Computed values

Calculations on monoclinic Ba8GaSn2 in C2/m with r²SCAN yield a nearest neighbours (Ba–Ga) of 3.50 Å and a nearest neighbours (Ba–Sn) of 3.50 Å. Calculations on tetragonal TaGeSi in P4/nmm with r²SCAN yield a nearest neighbours (Si–Si) of 2.44 Å, a nearest neighbours (Ta–Si) of 2.65 Å and a nearest neighbours (Ta–Ge) of 2.75 Å. Calculations on triclinic C17H14O7 in P-1 with r2SCAN+rVV10 yield a nearest neighbours (H–O) of 0.98 Å, a nearest neighbours (C–H) of 1.08 Å, a nearest neighbours (C–O) of 1.27 Å and a nearest neighbours (C–C) of 1.37 Å. With r²SCAN, we obtain for hexagonal VSn2 in P6222 a nearest neighbours (V–Sn) of 2.94 Å. Calculations on rhombohedral Sr4N2HI in R-3m with r²SCAN yield a nearest neighbours (Sr–N) of 2.63 Å, a nearest neighbours (Sr–H) of 2.87 Å and a nearest neighbours (Sr–I) of 3.44 Å. With r²SCAN, we obtain for orthorhombic Ce3NbO4S3 in Pbam a nearest neighbours (Nb–O) of 1.86 Å, a nearest neighbours (Ce–O) of 2.31 Å, a nearest neighbours (Nb–S) of 2.56 Å and a nearest neighbours (Ce–S) of 2.94 Å. With r²SCAN, we obtain for monoclinic La3RhAu2 in C2/m a nearest neighbours (La–Rh) of 2.89 Å and a nearest neighbours (La–Au) of 3.06 Å. With r2SCAN+rVV10, we obtain for monoclinic PtICl3 in C2/m a nearest neighbours (Pt–Cl) of 2.33 Å and a nearest neighbours (Pt–I) of 2.62 Å. Calculations on monoclinic Pt3AuB in C2/m with r²SCAN yield a nearest neighbours (Pt–B) of 2.15 Å and a nearest neighbours (Pt–Au) of 2.78 Å. Calculations on orthorhombic Hf3PtC in Cmcm with r²SCAN yield a nearest neighbours (Hf–C) of 2.29 Å and a nearest neighbours (Hf–Pt) of 2.76 Å. Calculations on K4HgPu3O12 in Im-3m with r²SCAN yield a nearest neighbours (Pu–O) of 1.92 Å, a nearest neighbours (Hg–O) of 2.34 Å and a nearest neighbours (K–O) of 3.01 Å. Calculations on orthorhombic PdVTe2 in Pmna with r2SCAN+rVV10 yield a nearest neighbours (Pd–Te) of 2.60 Å and a nearest neighbours (Pd–V) of 2.78 Å. Calculations on trigonal Hf2Ni3PdAl2 in P3m1 with r²SCAN yield a nearest neighbours (Ni–Al) of 2.44 Å, a nearest neighbours (Pd–Al) of 2.52 Å and a nearest neighbours (Hf–Ni) of 2.62 Å. Calculations on cubic Fe2TaIn in Fm-3m with r²SCAN yield a nearest neighbours (Fe–In) of 2.69 Å and a nearest neighbours (Fe–Ta) of 2.69 Å. Calculations on CsSn2(AsO4)3 in R-3c with r²SCAN yield a nearest neighbours (As–O) of 1.67 Å, a nearest neighbours (Sn–O) of 2.04 Å and a nearest neighbours (Cs–O) of 3.05 Å. Calculations on NbMnGa in Imma with r²SCAN yield a nearest neighbours (Mn–Mn) of 2.47 Å, a nearest neighbours (Mn–Ga) of 2.52 Å and a nearest neighbours (Nb–Ga) of 2.93 Å.